Crystal & Symmetry & System & Functional & Remark & ¹⁷O quadrupole coupling constant [MHz] & Voronoi spin population of the atom [electrons] \\
\hline
alpha-quartz silicon dioxide & - & defect pair of P at the Si position and a missing O atom (PSi–VO), charge 0, spin 1/2, about C1 symmetry, nucleus: O with 2 Si at 1.62 to 1.64 Å, 1.64 Å from the atom with the most spin & r²SCAN on HSE06 geometries & - & -5.49 & 0.021 \\
monoclinic HfO2 & P21/c & Ti on Hf's site, charge +1, spin 1/2, about C1 symmetry, nucleus: O with 1 Ti at 2.07 Å and 2 Hf at 2.23 to 2.27 Å, with the most spin & r²SCAN on HSE06 geometries & - & -11.2 & 0.695 \\
α-Al2O3 & R-3c & vacancy of Al, charge +3, spin 2, about C1 symmetry, nucleus: O with 4 Al at 1.89 to 2.05 Å, 4.46 Å from the atom with the most spin & r²SCAN on HSE06 geometries & a lower, rearranged state exists; the state is in doubt; the ground state is unsure & -2.44 & 0.254 \\